Computed values

Within r2SCAN, a free-standing wire, 1.18 nm across and running along [2-1-10], of tantalum disilicide (TaSi₂) [P6₂22, no. 180] (36 atoms per repeat, as Ta12Si24) is found to have a share of the bulk's bonds lost in the ideal cut (bonds of up to 3.13 Å) of 21 % and a share of undercoordinated atoms in the ideal cut of 69 %.

Within r2SCAN, a free-standing 0.85 nm diameter [2-1-10] nanowire of Ni2Al3 [P-3m1] (17 atoms per repeat, as Al10Ni7) is found to have a share of the bulk's bonds lost in the ideal cut (bonds of up to 2.91 Å) of 28 % and a share of undercoordinated atoms in the ideal cut of 82 %.